Simulation summary

compound, space group, functional, result
YNi4Pd8, "I4/mmm, no. 139", DFT (r2SCAN), mean Bader basin volume V_Bader of Y 14.4 Å^3; mean Bader basin volume V_Bader of Ni 11.2 Å^3; mean Bader basin volume V_Bader of Pd 16.4 Å^3
La3BiO6, "R-3, no. 148", DFT (r2SCAN), mean Bader basin volume V_Bader of La 20.2 Å^3; mean Bader basin volume V_Bader of Bi 18.7 Å^3; mean Bader basin volume V_Bader of O 17.0 Å^3
La2Pd2SbAs, P-6m2, DFT (r2SCAN), mean Bader basin volume V_Bader of La 22.1 Å^3; mean Bader basin volume V_Bader of Pd 22.8 Å^3; mean Bader basin volume V_Bader of Sb 28.8 Å^3; mean Bader basin volume V_Bader of As 25.6 Å^3
Ca5Sn, "Cmmm, no. 65", DFT (r2SCAN), mean Bader basin volume V_Bader of Ca 28.4 Å^3; mean Bader basin volume V_Bader of Sn 64.5 Å^3
MgMn2AlGe2, "P4mm, no. 99", DFT (r2SCAN), mean Bader basin volume V_Bader of Mg 6.2 Å^3; mean Bader basin volume V_Bader of Mn 13.7 Å^3; mean Bader basin volume V_Bader of Al 11.9 Å^3; mean Bader basin volume V_Bader of Ge 27.2 Å^3
C5H7Cl2N5, Pnma, r2SCAN+rVV10, mean Bader basin volume V_Bader of C 6.9 Å^3; mean Bader basin volume V_Bader of H 3.2 Å^3; mean Bader basin volume V_Bader of N 14.8 Å^3; mean Bader basin volume V_Bader of Cl 33.9 Å^3
In5S7, "C2/m, no. 12", DFT (r2SCAN), mean Bader basin volume V_Bader of In 16.9 Å^3; mean Bader basin volume V_Bader of S 27.1 Å^3
La2Pd2Al3, "C2/m, no. 12", DFT (r2SCAN), mean Bader basin volume V_Bader of La 24.2 Å^3; mean Bader basin volume V_Bader of Pd 28.7 Å^3; mean Bader basin volume V_Bader of Al 15.1 Å^3
CsKSb2O4, C2, DFT (r2SCAN), mean Bader basin volume V_Bader of Cs 35.9 Å^3; mean Bader basin volume V_Bader of K 22.9 Å^3; mean Bader basin volume V_Bader of Sb 26.3 Å^3; mean Bader basin volume V_Bader of O 17.3 Å^3
C13H9CdNO4, "C2/c, no. 15", r2SCAN+rVV10, mean Bader basin volume V_Bader of N 12.5 Å^3; mean Bader basin volume V_Bader of H 6.4 Å^3; mean Bader basin volume V_Bader of Cd 14.9 Å^3; mean Bader basin volume V_Bader of C 10.1 Å^3; mean Bader basin volume V_Bader of O 16.1 Å^3
La2Pt3ZnGe4, "P-4m2, no. 115", DFT (r2SCAN), mean Bader basin volume V_Bader of La 21.3 Å^3; mean Bader basin volume V_Bader of Pt 23.4 Å^3; mean Bader basin volume V_Bader of Zn 14.9 Å^3; mean Bader basin volume V_Bader of Ge 16.8 Å^3
CaPt2Bi2, "P21/m, no. 11", r2SCAN+rVV10, mean Bader basin volume V_Bader of Ca 14.7 Å^3; mean Bader basin volume V_Bader of Pt 26.7 Å^3; mean Bader basin volume V_Bader of Bi 27.2 Å^3
orthorhombic PdS2, -, r2SCAN+rVV10, mean Bader basin volume V_Bader of Pd 17.6 Å^3; mean Bader basin volume V_Bader of S 19.8 Å^3
Ti3Zn2In2, "Cmmm, no. 65", DFT (r2SCAN), mean Bader basin volume V_Bader of Ti 13.1 Å^3; mean Bader basin volume V_Bader of Zn 16.9 Å^3; mean Bader basin volume V_Bader of In 24.1 Å^3
C10H15N3O5, "P21, no. 4", r2SCAN+rVV10, mean Bader basin volume V_Bader of C 7.0 Å^3; mean Bader basin volume V_Bader of H 4.9 Å^3; mean Bader basin volume V_Bader of O 15.6 Å^3; mean Bader basin volume V_Bader of N 14.4 Å^3
CoPt6Zn5, Immm, DFT (r2SCAN), mean Bader basin volume V_Bader of Co 10.2 Å^3; mean Bader basin volume V_Bader of Pt 18.1 Å^3; mean Bader basin volume V_Bader of Zn 10.0 Å^3
Ca2TaIr4Ga3, "P-4m2, no. 115", DFT (r2SCAN), mean Bader basin volume V_Bader of Ca 13.3 Å^3; mean Bader basin volume V_Bader of Ta 15.8 Å^3; mean Bader basin volume V_Bader of Ir 25.3 Å^3; mean Bader basin volume V_Bader of Ga 14.3 Å^3
Mn2CoGe, "P4/mmm, no. 123", DFT (r2SCAN), mean Bader basin volume V_Bader of Mn 11.5 Å^3; mean Bader basin volume V_Bader of Co 13.3 Å^3; mean Bader basin volume V_Bader of Ge 17.0 Å^3
Mg6PtCu5, "Cmmm, no. 65", DFT (r2SCAN), mean Bader basin volume V_Bader of Mg 5.7 Å^3; mean Bader basin volume V_Bader of Pt 31.7 Å^3; mean Bader basin volume V_Bader of Cu 23.4 Å^3
KAg2MoBr8, "P-1, no. 2", r2SCAN+U+rVV10, mean Bader basin volume V_Bader of K 22.3 Å^3; mean Bader basin volume V_Bader of Ag 19.9 Å^3; mean Bader basin volume V_Bader of Mo 14.6 Å^3; mean Bader basin volume V_Bader of Br 32.8 Å^3
Cu3NiF6, "C2/m, no. 12", r2SCAN+U, mean Bader basin volume V_Bader of Cu 13.9 Å^3; mean Bader basin volume V_Bader of Ni 8.4 Å^3; mean Bader basin volume V_Bader of F 13.9 Å^3
Y5Rh2Ir, Pbam, DFT (r2SCAN), mean Bader basin volume V_Bader of Y 17.2 Å^3; mean Bader basin volume V_Bader of Rh 34.9 Å^3; mean Bader basin volume V_Bader of Ir 37.8 Å^3
Zr6PtO, P-1, DFT (r2SCAN), mean Bader basin volume V_Bader of Zr 19.0 Å^3; mean Bader basin volume V_Bader of Pt 30.7 Å^3; mean Bader basin volume V_Bader of O 10.3 Å^3
BaBiO2Cl, Cmcm, DFT (r2SCAN), mean Bader basin volume V_Bader of Ba 25.2 Å^3; mean Bader basin volume V_Bader of Bi 22.5 Å^3; mean Bader basin volume V_Bader of O 14.9 Å^3; mean Bader basin volume V_Bader of Cl 32.9 Å^3
Ba2Mg7F18, "P-1, no. 2", DFT (r2SCAN), mean Bader basin volume V_Bader of Ba 23.1 Å^3; mean Bader basin volume V_Bader of Mg 4.4 Å^3; mean Bader basin volume V_Bader of F 13.9 Å^3
Sc5P4S, "I4/m, no. 87", DFT (r2SCAN), mean Bader basin volume V_Bader of Sc 10.5 Å^3; mean Bader basin volume V_Bader of P 27.0 Å^3; mean Bader basin volume V_Bader of S 25.1 Å^3
Ca2AuSn, "Amm2, no. 38", DFT (r2SCAN), mean Bader basin volume V_Bader of Ca 15.2 Å^3; mean Bader basin volume V_Bader of Au 37.9 Å^3; mean Bader basin volume V_Bader of Sn 40.1 Å^3
Ag5Au3S4, "P1, no. 1", DFT (r2SCAN), mean Bader basin volume V_Bader of Ag 20.5 Å^3; mean Bader basin volume V_Bader of Au 26.4 Å^3; mean Bader basin volume V_Bader of S 22.5 Å^3
PtCu5Ga2, Pbam, DFT (r2SCAN), mean Bader basin volume V_Bader of Pt 18.6 Å^3; mean Bader basin volume V_Bader of Cu 11.7 Å^3; mean Bader basin volume V_Bader of Ga 12.2 Å^3
Fe3V2W(PO4)6, R3, r2SCAN+U, mean Bader basin volume V_Bader of Fe 7.5 Å^3; mean Bader basin volume V_Bader of V 11.6 Å^3; mean Bader basin volume V_Bader of W 9.8 Å^3; mean Bader basin volume V_Bader of P 2.8 Å^3; mean Bader basin volume V_Bader of O 15.2 Å^3
Cs2NaAsBr6, "Fm-3m, no. 225", r2SCAN+rVV10, mean Bader basin volume V_Bader of Cs 39.0 Å^3; mean Bader basin volume V_Bader of Na 9.0 Å^3; mean Bader basin volume V_Bader of As 15.4 Å^3; mean Bader basin volume V_Bader of Br 38.2 Å^3
NbFe2Pt8, "C2/m, no. 12", DFT (r2SCAN), mean Bader basin volume V_Bader of Nb 11.4 Å^3; mean Bader basin volume V_Bader of Fe 9.8 Å^3; mean Bader basin volume V_Bader of Pt 16.8 Å^3